compound & system & theory & remark & result \\
\hline
Ru(CO)/Ru(0001) adsorption system & - & optB88-vdW//rev-vdW-DF2 & the same calculation in rev-vdW-DF2 missed its lab check & formation energy taking Ru(s), CH$_4$(g), H$_2$O(g) and H$_2$(g) as the reference states 2.13 eV \\
CH$_2$C(O)CHCCH/Mo(110) adsorption system & - & r2SCAN+rVV10//rev-vdW-DF2 & the same calculation in rev-vdW-DF2 missed its lab check & ΔE$_f$ (vs. CH$_4$(g), H$_2$O(g), H$_2$(g)) 3.35 eV \\
O_i in amorphous InGaZnO$_4$ generated with a cooling rate of 3 K/ps & at a site where it rests at charge 0 as a peroxide ion, with O bonded to Zn at 1.97 Å, Ga at 2.11 Å, In at 2.29 Å, and O bonded to Zn at 2.08 Å, Zn at 2.14 Å, Fermi level at the conduction band minimum, against ½O2 & DD-PBE0 & a learned potential made the glass; not checked against measurements, and a related check on crystals missed; one site in one model; includes a lasting rearrangement of the glass & defect formation energy, q = 0 1.14 eV \\